Compound  Space group  System  Theory  Result
ordered Ta<sub>0.5</sub>Nb<sub>0.5</sub>MoC  P3m1  -  LDA  length of lattice vector a 3.061 Å; c-axis length 18.93 Å
ordered In<sub>0.5</sub>Ga<sub>0.5</sub>Bi  R-3m  Cd dopant on an In site (Cd<sub>In</sub>), 1 of 7 replaced  PBE  length of lattice vector a 4.261 Å; mean dopant–neighbour distance over the 6 closest atoms 3.129 Å; volume change per atom -0.436 %